DFT results

r2SCAN meta-GGA gives CaC2As2 in P-1, #2 an energy above the convex hull of competing phases of 91 meV/atom, an atomisation energy per atom of 5.05 eV/atom and a DOS(E_F) of 0.09 per eV per atom.

r2SCAN+rVV10 predicts that InCu5Te4 in P1, #1 has an energy above the convex hull of competing phases of 33 meV/atom and a DOS(E_F) of 0.11 per eV per atom.

r2SCAN meta-GGA predicts that Ga2ZnO2 in P21/c, #14 has an energy above the convex hull of competing phases of 39 meV/atom and an atomisation energy per atom of 3.94 eV/atom.

r2SCAN meta-GGA predicts that HgSiSF6 in P-1, #2 (remark: with spin-orbit coupling) has an energy above the convex hull of competing phases of 93 meV/atom.

r2SCAN meta-GGA predicts that Ga2Mn3Si4 in Cmcm, #63 has an energy above the convex hull of competing phases of 46 meV/atom.

r2SCAN meta-GGA gives Ga3ScO3 in C2/m, #12 an energy above the convex hull of competing phases of 49 meV/atom.

r2SCAN+rVV10 predicts that Sn2NiTe3 in Cm, #8 has an energy above the convex hull of competing phases of 34 meV/atom.

r2SCAN+U gives CuLuO3 in R3c, #161 an energy above the convex hull of competing phases of 135 meV/atom.

r2SCAN meta-GGA predicts that magnesium scandium sulfide in C2/m, #12 has an energy above the convex hull of competing phases of 61 meV/atom.

r2SCAN+rVV10 gives SnZnK2 in P63/mmc, #194 an energy above the convex hull of competing phases of 69 meV/atom.

r2SCAN meta-GGA gives rubidium auride in P63/mmc, #194 (remark: with spin-orbit coupling) an energy above the convex hull of competing phases of 123 meV/atom.

r2SCAN+rVV10 predicts that IrAlMgNaO6 in P312, #149 (remark: with spin-orbit coupling) has an energy above the convex hull of competing phases of 141 meV/atom.

r2SCAN+rVV10 predicts that Zn2Y2Se5 in Cm, #8 has an energy above the convex hull of competing phases of 18 meV/atom.

r2SCAN+rVV10 predicts that CrSeI in P3m1 has an energy above the convex hull of competing phases of 46 meV/atom.

r2SCAN meta-GGA gives RuCoBaO5 in P42/mmc, #131 an energy above the convex hull of competing phases of 136 meV/atom.

r2SCAN meta-GGA predicts that NbCuLi2S4 in I-4, #82 has an energy above the convex hull of competing phases of 30 meV/atom.